Calculated properties

Within PBE+D3(BJ), a delta′-Al₃Li(311) slab (12.1 Å film) is found to have a work function of 3.98 eV.

Within DFT-PBEsol, a fcc gold(311) slab (3.7 Å film) is found to have a work function of 5.27 eV. In the lab, Au (Fm-3m) shows a work function of 5.1 eV (approximate value).